Within TASK, a neutral Ga vacancy (4-fold site) in ZnGa2O4 (space group Imma) (28-atom cell) is found to have a total spin magnetic moment of the cell of 2.998 μB and a highest spin moment of any atom of 0.548 μB.
A silver atom occupying a platinum lattice site in α-Pt2Si (substituted fraction x = 1/16) was studied in AM05 (remark: doubtful: it includes the strain energy of another functional's geometry), where its substitutional energy equals 1.69 eV.
Ga4Al4NP7 (space group P1) was studied in DSH, where its theoretical maximum gap around the Fermi energy equals 1.164 eV and its theoretical highest occupied to lowest unoccupied eigenvalue gap equals 1.164 eV.
Within PET-MAD-S 1.6 (machine-learned potential), V8Mo (space group I4/mmm) is found to have an isotropic shear modulus μ (Hill approximation) of 37.46 GPa, an isotropic Young's modulus in the Voigt–Reuss–Hill (VRH) scheme of 103.2 GPa, a C11 of 218.1 GPa, a C12 of 101.5 GPa, a C13 of 98.95 GPa and a C33 of 221.9 GPa.
Within HSE06, a cadmium atom occupying a palladium lattice site in Y2CoPdC (space group P4/mmm) (substituted fraction x = 1/6) is found to have a substitutional energy of 1.23 eV.
Within HSE06, the (100) surface of In4GaP5 (space group I-4) (18.3 Å thick film) is found to have a theoretical electronic band gap of 1.69 eV. Measurements on bulk Ga0.2In0.8P (alloy, F-43m) find a band gap of 1.54 eV (single crystal, 300 K, direct, absorption).
Within PBEsol, the (010) surface of Cs2PdSb2 (space group Cmcm) (7.5 Å thick film) is found to have a surface energy σ of 0.15 J/m2.
A cobalt atom occupying an indium lattice site (site 1 of 2) in bixbyite In2O3 (space group Ia-3) (substituted fraction x = 1/16) was studied in r²SCAN, where its a-axis lattice constant equals 10.11 Å, its average distance from the dopant site to its 6 nearest neighbors equals 2.054 Å and its change in average atomic volume equals -1.498 %.
A neutral germanium-site vacancy (site 4 of 6) in SnGe3 (space group R3m) (in the germanium-rich limit, using a cell of 32 atoms) was studied in PBEsol, where its energy of formation equals 2.19 eV.
A boron atom occupying a silicon lattice site (site 1 of 2) in two-layer pseudowollastonite (CaSiO3) (substituted fraction x = 1/6) was studied in r²SCAN+rVV10, where its total spin magnetic moment of the cell equals 1 μB and its highest spin moment of any atom equals 0.328 μB.
Within HSE06, a neutral Al interstitial in YbAl2Ge2 (space group P-3m1) (30-atom cell) (remark: doubtful) is found to have a DOS near EF (about ±0.4 eV) of 0.156 states/eV per atom.
Within HISS, TiPdSi (space group Pnma) is found to have a theoretical electronic band gap of 0.00 eV.
Within PBEsol, an arsenic atom occupying a germanium lattice site (site 1 of 2) in Fe2AlGe (space group Pm-3m) (substituted fraction x = 1/8) is found to have a substitutional energy of 0.08 eV.
A neutral hafnium-site vacancy in HfTi3C2 (space group P63/mmc) (supercell of 48 atoms) was studied in r²SCAN, where its avg. 1NN radial relaxation around the defect (+ outward, − inward) equals -0.001 Å and its maximum atomic displacement in the host lattice equals 0.054 Å.
Within r²SCAN, the (100) surface of Ti4VIr3 (space group I4/mmm) (10.8 Å thick film) is found to have a DOS near EF (about ±0.2 eV) of 0.602 states/eV per atom, a spin polarization near the Fermi level of -29.56 % and a highest spin moment of any atom of 2.537 μB.
Within PBEsol, the (001) surface of B20 NiSi (space group P213) (11.2 Å film) is found to have a work function Φ of 4.77 eV. In the lab, NiSi (Pnma) shows a work function of 4.84 eV.
Within PBEsol, Pd8Al2Sb (space group C2/m) is found to have a volume per atom of 15.0 Å³ per atom.
Within PBEsol, YSi2TaO8 (space group I-4m2) is found to have an average high-frequency dielectric constant of 4.191, a n∞ (orientational average) of 2.047 and a ne − no of 0.082.
Within r²SCAN+SOC, a lead atom occupying an indium lattice site (10-fold site) in NiIn5 (space group I4/mcm) (substituted fraction x = 1/20) (remark: doubtful) is found to have a DOS near EF (about ±0.4 eV) of 0.314 states/eV per atom.
Within HSE06, the (11-20) surface of YH2Cl (space group P6/mmm) (7.6 Å thick film) is found to have a theoretical electronic band gap of 2.94 eV.
Within r²SCAN, the (110) surface of TiCu2Al (space group Fm-3m) (4.2 Å film) is found to have a DOS near EF (about ±0.2 eV) of 0.850 states/eV per atom.
Within EAM (force field), the (110) surface of Fe2CoNi (space group Pmmm) (8.1 Å thick film) is found to have a surface energy σ of 1.59 J/m2.
Cu substituting for Au in Ba5Au2Ga (space group Fmmm) (1 in 8) was studied in PBEsol, where its DOS near EF (about ±0.4 eV) equals 1.037 states/eV per atom.
Ag substituting for Ir in IrAl6Si2 (space group P31m) (1 in 6) was studied in v2-sregTM (remark: doubtful), where its DOS near EF (about ±0.4 eV) equals 0.271 states/eV per atom.
A neutral strontium-site vacancy in BaSrAu4 (space group P6/mmm) (supercell of 24 atoms) was studied in PBEsol, where its DOS near EF (about ±0.4 eV) equals 0.283 states/eV per atom.
Within rVV10, a cadmium atom occupying a thallium lattice site in Tl2ZrBr6 (space group R-3) (substituted fraction x = 1/8) is found to have a total spin magnetic moment of the cell of 1 μB and a highest spin moment of any atom of 0.354 μB.
Within PBEsol, the (0001) surface of Mn3Ge (space group P63/mmc) (6.2 Å thick film) (remark: doubtful) is found to have a work function Φ of 4.65 eV.
Within r²SCAN+D3(BJ), a sheet of As2O3 (space group P21) (1 layer) is found to have a ΔEf of -1.21 eV/atom.
Within r²SCAN, Ag substituting for Na in NaHf2N3 (space group P-3m1) (1 in 4) is found to have a substitutional energy of 2.40 eV.
Within r²SCAN, a neutral niobium-site vacancy in Nb4ZnSi (space group P4/mcc) (supercell of 24 atoms) is found to have an avg. 1NN radial relaxation around the defect (+ outward, − inward) of -0.001 Å and a maximum atomic displacement in the host lattice of 0.200 Å.
Within GAM, a cadmium atom occupying a gallium lattice site (next to 1 Ga, 1 S and 2 Te) in a sheet of Ga2TeS (substituted fraction x = 1/16) is found to have a theoretical maximum gap around the Fermi energy of 1.341 eV and a theoretical highest occupied to lowest unoccupied eigenvalue gap of 0.000 eV.
Within PBEsol, TiMo2 (space group I4/mmm) is found to have a C13 of 127.4 GPa, a C33 of 348.2 GPa, a C44 of 74.34 GPa, a ν (Hill average) of 0.304, an isotropic aggregate VP of 6.237 km s⁻¹ and a transverse sound velocity vt of the polycrystalline aggregate of 3.308 km s⁻¹.